DFT results

* Mn2Fe2PtNi3 [Amm2], -0.5% uniaxial strain along [100]: PET-OMat-S (machine-learned potential) volume 12.4 A^3/atom
* ordered Mg0.75Zn0.25S [Pm-3m], (001) in-plane biaxial strain of -2.25%, no out-of-plane cell relaxation: RPBE (remark: without LO-TO splitting) highest phonon wavenumber at q = 0 (without LO–TO splitting) 330 cm-1
* Cd2STe [P3m1]: PET-OMat-S (machine-learned potential) formation energy per atom -0.51 eV atom⁻¹
* rock-salt TiN [Fm-3m], +4.5% shear strain between [001] and [110]: rev-vdW-DF2 electronic DOS in a window of about ±0.2 eV centered on the Fermi energy 0.419 states/eV per atom, mean Fermi speed 7.011 10⁵ m/s, total energy per atom referenced to zero strain 9.952 meV per atom, σ_shear 7.498 GPa
* ordered Hf0.25Ti0.75O2 [P2/m], (001) biaxial strain, ε = +1.2%: PBE maximum distance from Ti to its first-shell neighbors 2.005 angstrom, out-of-plane strain normal to (001) -1.431 %
* gallium aluminum antimonide (GaAl2Sb3) [I-4m2]: PET-OMat-S (machine-learned potential) volume 30.2 A^3/atom
* platinum nickel silicide (PtNiSi) [F-43m], under 2.5 GPa pressure: LDA volume 13.7 A^3/atom
* CdZnW2O8 [P2], at 20 GPa: PBEsol calculated VBM–CBM gap 2.76 eV